| Crystal | Space group | Case | Functional | Remark | Result | experimental value |
|---|---|---|---|---|---|---|
| MoCrAl | I4mm | neutral Mo vacancy, 27-atom cell, from the pure elements | PET-OMat-S (machine-learned potential) | - | formation energy 2.43 eV | - |
| Ni$_{3}$Te$_{2}$ | P2$_{1}$/m | - | DFT (LDA) | doubtful: it includes the strain energy of another functional's geometry | formation energy from the elements -0.11 eV per atom | - |
| Ba$_{2}$SrZr$_{2}$SnO$_{9}$ | Cmmm | substitutional Cl impurity at the O site (site 2 of 4), on 1 of 18 sublattice sites | DFT-PBE | doubtful | total spin magnetic moment of the cell 0.332 Bohr magnetons; maximum spin magnetic moment on a single atom 0.026 Bohr magnetons | - |
| ordered PtGe$_{0.25}$Si$_{0.75}$ | Pmn2$_{1}$ | neutral vacancy on the Pt sublattice (site 3 of 3), supercell size: 32 atoms, reference: pure elements | LAK | doubtful: it includes the strain energy of another functional's geometry | formation energy 1.16 eV | - |
| NbWSSe$_{3}$ | P3m1 | neutral Se-on-S antisite, periodic cell with 24 atoms | GFN1-xTB (tight binding) | - | DOS near E$_{F}$ (about ±0.4 eV) 0.548 states/eV per atom | - |
| ordered Mg$_{0.5}$Zn$_{0.5}$O | P3m1 | (11$\bar{2}$0) surface, 9.9 Å thick layer | PBE0@PBE | - | IP 7.63 eV | - |
| orthorhombic GeS | - | - | DFT-PBEsol | - | theoretical band gap E$_{g}$ 1.02 eV | band gap = 1.65 eV |
| CoNiSi | F$\bar{4}$3m | substitutional Mn impurity at the Ni site, on 1 of 8 sublattice sites | DFT-PBEsol | - | DOS near E$_{F}$ (about ±0.4 eV) 1.188 states/eV per atom; spin polarisation of the electronic states near the Fermi level -38.78 %; maximum spin magnetic moment on a single atom 1.155 Bohr magnetons | - |
| Li4Mg8GaAg3 | Pm-3m | - | DFT-PBE | - | formation energy from the elements -0.22 eV per atom | - |
| R8 Si | - | neutral monovacancy (site 1 of 2), supercell size: 32 atoms, reference: pure elements | DFT (LDA) | doubtful: it includes the strain energy of another functional's geometry | formation energy 2.89 eV | - |
| Al$_{3}$Sn | I4/mmm | neutral vacancy on the Al sublattice (site 1 of 2), in the aluminum-rich limit, using a cell of 32 atoms | DFT-PBEsol | - | formation energy -0.04 eV | - |
| Sc2Se2Te | R-3m | sheet, 2 layers | DFT-HSE06 | - | IP 6.25 eV | - |
| PbTe | - | (010)-oriented film, ~8 Å thick, outermost Te replaced by S | rSCAN | - | IP 5.13 eV | - |
| Mg3H2Cl4 | I4/mmm | (100) surface, 3.6 Å film | PBE+D3 | - | IP 7.29 eV | - |
| Ni2Ga3 | P-3m1 | - | DFT-PBE | - | DOS near E$_{F}$ (about ±0.2 eV) 0.290 states/eV per atom | - |
| HfRe2 | P63/mmc | (10-10) surface, 13.6 Å film | DFT-PBEsol | - | average nearest-neighbor distance ⟨d$_{NN}$⟩ 2.680 angstrom; z$_{max}$ − z$_{min}$ of the slab's atomic positions 11.86 angstrom; shortest interatomic distance d$_{min}$ 2.491 angstrom | - |
| PtNiGe$_{2}$ | P2$_{1}$/m | (010) surface, 3.6 Å thick layer | DFT-PBE | - | DOS near E$_{F}$ (about ±0.2 eV) 0.467 states/eV per atom | - |
| Sc$_{3}$GaO$_{6}$ | R3 | - | DFT-PBEsol | - | lattice constant a 5.245 angstrom; lattice parameter c 13.99 angstrom; volumetric mass density 4.495 g/cm3; average nearest-neighbor distance ⟨d$_{NN}$⟩ 2.009 angstrom; mean nearest-neighbour (NN) distance of scandium for a coordination number of 6 2.119 angstrom | - |
| MoRe$_{3}$S$_{4}$Te$_{4}$ | R3m | substitutional P impurity at the S site (next to 3 Re), on 1 of 8 sublattice sites | DFT-r2SCAN | - | lattice constant a 7.130 angstrom; lattice parameter c 17.91 angstrom; mean dopant-site bond length (CN = 3) 2.372 angstrom; per-atom volume change ΔV/V$_{0}$ 0.061 % | - |
| Mg$_{14}$AgSb | P$\bar{6}$m2 | neutral Mg self-interstitial, supercell size: 32 atoms, reference: pure elements | DFT (LDA) | doubtful: it includes the strain energy of another functional's geometry | formation energy 1.09 eV | - |
| CaBi$_{2}$O$_{6}$ | Pmn2$_{1}$ | - | mBJ | - | effective mass of electrons 0.95 m_0 | - |
| ordered Sn$_{0.5}$Ge$_{0.5}$Se | Pmc2$_{1}$ | - | HSE06@PBE | - | theoretical direct gap E$_{g}$,dir 1.201 eV | - |
| Au$_{3}$CuIn$_{2}$ | P4mm | (110) surface, 7.5 Å thick layer | r2SCAN+D4 | doubtful: it includes the strain energy of another functional's geometry | specific surface energy 0.68 J m-2 | - |
| YAuZn$_{4}$ | P6/mmm | (11$\bar{2}$0) surface, 4.4 Å thick layer | DFT-PBE | doubtful | DOS near E$_{F}$ (about ±0.2 eV) 0.631 states/eV per atom | - |
| B20 PtAl | P2$_{1}$3 | - | DFT-PBEsol | doubtful | DOS near E$_{F}$ (about ±0.4 eV) 0.166 states/eV per atom | - |
| ordered Hf$_{0.25}$Ti$_{0.25}$Zr$_{0.5}$O$_{2}$ | P$\bar{4}$2m | - | HSE03 | - | theoretical largest eigenvalue gap in the neighborhood of the Fermi level 4.718 eV; theoretical occupied-unoccupied gap 4.718 eV | - |
| In$_{3}$N$_{2}$As | Imm2 | (100) surface, 7.5 Å thick layer | DFT (LDA) | - | IP 5.13 eV | - |
| TiMo$_{2}$RuN$_{2}$ | Imm2 | - | PET-MAD-S 1.6 (machine-learned potential) | - | lowest zone-center optical phonon frequency (negative if imaginary) -46.63 cm-1 | - |
| FeB-type MnB | Pnma | (001) surface, 6.2 Å thick layer | DFT-PBE | - | average nearest-neighbor distance ⟨d$_{NN}$⟩ 1.923 angstrom; z$_{max}$ − z$_{min}$ of the slab's atomic positions 4.984 angstrom; shortest interatomic distance d$_{min}$ 1.703 angstrom | - |
| SnSi$_{5}$C$_{6}$ | P3m1 | - | PET-OMat-S (machine-learned potential) | - | VRH shear modulus G 156.5 GPa; VRH-averaged elastic modulus E 365.6 GPa; elastic stiffness coefficient c$_{11}$ 401.0 GPa; elastic stiffness coefficient c$_{12}$ 88.19 GPa; elastic stiffness coefficient c$_{13}$ 48.65 GPa; elastic stiffness coefficient c$_{33}$ 479.8 GPa | - |
| InAl5As6 | P-3m1 | neutral F interstitial, 36-atom cell | DFT-PBE | - | maximum host-atom displacement 2.061 angstrom | - |
| Na$_{4}$RuPtSb$_{4}$ | P$\bar{1}$ | - | revTPSS | - | DOS near E$_{F}$ (about ±0.4 eV) 0.458 states/eV per atom | - |